DFT results

According to HISS, interstitial H in amorphous In-Sn oxide (In:Sn = 5:1) (remark: a learned potential made the glass; not checked against measurements; leaves out levels buried in the valence band; some of its traps are shallow in r2SCAN, and may ionise in a larger cell) has a standard deviation over sites of the filled Kohn-Sham defect level (charge -1, as a hydroxyl beside two trapped electrons) of 0.35 eV.
At the HISS level, an O vacancy in amorphous In-Sc oxide (In:Sc = 5:1) (remark: a learned potential made the glass; leaves out levels buried in the valence band) shows a standard deviation over sites of the filled Kohn-Sham defect level (charge 0) of 0.28 eV.